DFT results

DD-PBE0 on HSE06 geometries run on corundum (alumina), aluminum vacancy complexed with a gallium-for-aluminum substitution, charge -1, spin 1, about C1 symmetry, nucleus: Al with 6 O at 1.83 to 1.96 Å, 8.25 Å from the atom with the most spin (remark: the isotropic part lacks core polarization) finished: ²⁷Al isotropic hyperfine coupling constant = -12.6 MHz, ²⁷Al dipolar hyperfine coupling b (A∥ = a_iso + 2b) = 0.67 MHz
r2SCAN ΔSCF on r2SCAN+rVV10 geometries run on pristine TiN (100) facet, F atom (in C5H2F5O2; bonded to C; one of 4 alike) of reacted hexafluoroacetylacetone (enol) (split into C5H2F5O2 (on Ti) and F (on Ti)), 0.86 nm⁻² coverage (remark: not checked against measurements; other products may be lower) finished: core-level F 1s binding-energy shift (relative to F bonded to C in gaseous Hhfac, a mean over 6 such atoms, after adding the adsorbate-free surface's work function) = -2.76 eV, initial-state part of the F 1s shift (relative to F bonded to C in gaseous Hhfac, a mean over 6 such atoms, after adding the adsorbate-free surface's work function) = -1.05 eV, final-state (screening) part of the F 1s shift (relative to F bonded to C in gaseous Hhfac, a mean over 6 such atoms, after adding the adsorbate-free surface's work function) = -1.71 eV
HISS run on wurtzite aluminum nitride, aluminum on the nitrogen site, μ_tot(q = 0) = 2 μB, μ_tot(q = -1) = 1 μB finished: mass-weighted structural difference ΔQ = (Σ mi ΔR_i²)^½ between charge states 0 and -1 = 1.44 amu^½ Å, maximum displacement of any atom between the q = 0 and q = -1 geometries = 0.11 angstrom
rev-vdW-DF2 run on clean Al(111), ordered monolayer of the carboxylic acid C19H38O2 (R-COOH → RCOO* + ½ H2, R = octadecyl), molecules packed at 4.15 per nm², 2 to a cell (remark: this kind of calculation missed its lab check) finished: d_SAM (top uncoated-surface atom to top adsorbate atom, excl. H) = 19.3 angstrom
r2SCAN+rVV10 run on pristine MgO (100) facet, C atom (in a molecule with no bond to the surface; bonded to H, 2 C and Hf; one of 5 alike) of intact adsorbed HfCp(NMe2)3, 0.71 nm⁻² coverage finished: C-H bond distance = 1.08 angstrom, minimum bond distance r_min(C–C) = 1.41 angstrom, largest bonded C–C distance = 1.42 angstrom, C-Hf bond distance = 2.53 angstrom, z − z(top heavy atom of the adsorbate-free surface) = 5.8 angstrom
r2SCAN+rVV10 on rev-vdW-DF2 geometries run on adsorbate-free GaN(101̄0), ordered monolayer of the thiol C10H5F17S (R-SH → RS* + H*, R = 1H,1H,2H,2H-perfluorodecyl, H* on a surface anion) (remark: this kind of calculation missed its lab check) finished: surface density that minimises the energy per adsorbed molecule (2.03, 2.43 and 3.04 compared) = 2.03 molecules/nm²
DFT (r2SCAN) run on B-Y co-doped h-BN-like AlN (4.17% B, 4.17% Y of cation sites), constrained to be planar, stress-free, Al₄₄B₂Y₂N₄₈ SQS supercell, one configuration (remark: not checked against measurements) finished: a-axis length = 3.284 angstrom, c-axis length = 4.260 angstrom
RPBE run on hcp Ru(0001) / 3.5 H atoms nm⁻² / hcp Ru(0001), from bottom to top, no twist between close-packed directions (remark: the same calculation in r2SCAN missed its lab check; an idealized interface) finished: work of separation at the weakest cut = 4.31 J/m^2
rev-vdW-DF2 run on reaction HI* + O* → OH* + I* on Sc/Si-terminated ScSi(010) (axes c < a < b) (remark: not checked against measurements) finished: ΔE of reaction with adsorbates at infinite separation = -2.27 eV
rev-vdW-DF2 run on dissociation of adsorbed H₂ into 2 H adatoms on Mo(110) with PF₃ preadsorbed at 3.6 nm⁻², simulation cell of 1.12 nm² in the surface plane (remark: this method missed its lab check on clean surfaces' barriers; it may split as it lands) finished: intrinsic activation energy of the surface step, from the adsorbed reactant = 0.12 eV
DD-PBE0 on HSE06 geometries run on sinoite (disilicon dinitride oxide), manganese-for-silicon substitution, charge +1, spin 1, about C1 symmetry, nucleus: N with 1 Mn at 1.76 Å and 2 Si at 1.76 Å, 1.76 Å from the atom with the most spin, the higher in isotropic coupling's size of 2 such finished: ¹⁴N isotropic hyperfine coupling constant = -4.81 MHz, ¹⁴N dipolar HFCC A_dip (A∥ = A_iso + 2A_dip) = -2.32 MHz, Voronoi spin population of the atom = -0.015 electrons
ωB97M-V/SMD//B3LYP-D4 with 12 explicit outer waters run on [Rh(C₂H₃N₃)(OH)(H₂O)₄]2+ cation in aqueous media, octahedral, singlet, ligand bound by 1 ring N, protonated at ring N; ligand, in any protonation state: 1,2,4-triazole finished: net intrinsic atomic orbital charge of the outer-sphere water molecules = 0.50 e